Calculated properties

PBEsol gives TaW5Rh2 intermetallic (space group P-4m2) an elastic constant C33 of 552.0 GPa, an elastic constant C44 of 83.39 GPa, a Poisson's ratio (Hill average) of 0.318, a longitudinal speed of sound in a polycrystal of 5.147 km/s, a transverse speed of sound in a polycrystal of 2.658 km/s and an elastic Debye temperature of 355.6 K. PBEsol gives the tantalum titanium vanadium nitride Ta2Ti2VN5 (space group P-6m2) an elastic constant C33 of 830.3 GPa, an elastic constant C44 of 175.7 GPa, a Poisson's ratio (Hill average) of 0.230, a longitudinal speed of sound in a polycrystal of 7.808 km/s, a transverse speed of sound in a polycrystal of 4.621 km/s and an elastic Debye temperature of 712.8 K. PBEsol predicts that Sc5Co4Pd (space group P4/mmm) has an elastic constant C33 of 192.9 GPa, an elastic constant C44 of 55.77 GPa, a Poisson's ratio (Hill average) of 0.320, a longitudinal speed of sound in a polycrystal of 5.677 km/s, a transverse speed of sound in a polycrystal of 2.922 km/s and an elastic Debye temperature of 394.4 K. PBEsol gives ZnMoN2 (space group P63/mmc) an elastic constant C33 of 481.5 GPa, an elastic constant C44 of 61.27 GPa, a Poisson's ratio (Hill average) of 0.319, a longitudinal speed of sound in a polycrystal of 7.258 km/s, a transverse speed of sound in a polycrystal of 3.744 km/s and an elastic Debye temperature of 586.4 K. HSE06 gives the niobium tungsten boride Nb2WB6 (space group R-3m) an elastic constant C33 of 384.1 GPa, an elastic constant C44 of 207.4 GPa, a Poisson's ratio (Hill average) of 0.247, a longitudinal speed of sound in a polycrystal of 7.963 km/s, a transverse speed of sound in a polycrystal of 4.616 km/s and an elastic Debye temperature of 734.2 K. optPBE-vdW gives Cs2GeH6O6 (space group R-3) an elastic constant C33 of 17.13 GPa, an elastic constant C44 of 6.16 GPa, a Poisson's ratio (Hill average) of 0.385, a longitudinal speed of sound in a polycrystal of 2.622 km/s, a transverse speed of sound in a polycrystal of 1.132 km/s and an elastic Debye temperature of 162.6 K. rVV10 predicts that Ge3Sc2SeTe5 (space group R3m) has an elastic constant C33 of 38.01 GPa, an elastic constant C44 of 17.99 GPa and a Poisson's ratio (Hill average) of 0.251. PBEsol predicts that Zr5MoC2N4 (space group P-6m2) has an elastic constant C33 of 499.6 GPa, an elastic constant C44 of 98.12 GPa, a Poisson's ratio (Hill average) of 0.280, a longitudinal speed of sound in a polycrystal of 7.621 km/s, a transverse speed of sound in a polycrystal of 4.211 km/s and an elastic Debye temperature of 614.7 K. HSEsol predicts that La2Cu intermetallic (space group I4/mcm) has an elastic constant C33 of 38.14 GPa, an elastic constant C44 of 4.05 GPa, a Poisson's ratio (Hill average) of 0.425, a longitudinal speed of sound in a polycrystal of 2.649 km/s, a transverse speed of sound in a polycrystal of 0.955 km/s and an elastic Debye temperature of 106.4 K. HSE06 gives C4SiTaZr2 (space group P3m1) an elastic constant C33 of 312.3 GPa, an elastic constant C44 of 37.45 GPa, a Poisson's ratio (Hill average) of 0.348, a longitudinal speed of sound in a polycrystal of 6.257 km/s, a transverse speed of sound in a polycrystal of 3.024 km/s and an elastic Debye temperature of 418.0 K. PBEsol predicts that the niobium carbide Nb3C2 (space group P4/mbm) has an elastic constant C33 of 461.6 GPa, an elastic constant C44 of 148.9 GPa, a Poisson's ratio (Hill average) of 0.266, a longitudinal speed of sound in a polycrystal of 7.544 km/s, a transverse speed of sound in a polycrystal of 4.259 km/s and an elastic Debye temperature of 618.9 K. PBEsol gives BGa3N2P2 (space group P-4m2) an elastic constant C33 of 227.9 GPa, an elastic constant C44 of 118.7 GPa, a Poisson's ratio (Hill average) of 0.241, a Vickers hardness (empirical estimate) of 13.87 GPa, a longitudinal speed of sound in a polycrystal of 7.468 km/s and a transverse speed of sound in a polycrystal of 4.364 km/s. PBEsol gives the hafnium iridium boride HfIr2B2 (space group I4/mmm) an elastic constant C33 of 476.6 GPa, an elastic constant C44 of 159.2 GPa, a Poisson's ratio (Hill average) of 0.270, a longitudinal speed of sound in a polycrystal of 5.596 km/s, a transverse speed of sound in a polycrystal of 3.140 km/s and an elastic Debye temperature of 452.5 K. rev-vdW-DF2 gives CGe2Sn3 (space group I-4m2) an elastic constant C33 of 86.71 GPa, an elastic constant C44 of 38.32 GPa, a Poisson's ratio (Hill average) of 0.261, a Vickers hardness (empirical estimate) of 4.755 GPa, a longitudinal speed of sound in a polycrystal of 4.167 km/s and a transverse speed of sound in a polycrystal of 2.371 km/s. PBEsol gives Cl4Na2O2Ru (space group I4/mmm) an elastic constant C33 of 26.86 GPa, an elastic constant C44 of 6.98 GPa, a Poisson's ratio (Hill average) of 0.280, a longitudinal speed of sound in a polycrystal of 3.234 km/s, a transverse speed of sound in a polycrystal of 1.788 km/s and an elastic Debye temperature of 219.9 K. PBEsol gives LaScAuSi2 (space group I-4m2) an elastic constant C33 of 155.7 GPa, an elastic constant C44 of 51.48 GPa, a Drude plasma energy (mean over directions) of 2.773 eV, a Drude plasma energy (in the basal plane) of 2.354 eV, a Drude plasma energy (along c) of 3.463 eV and a resistivity times mean free path, ρλ (mean over directions) of 22.59 10⁻¹⁶ Ω m².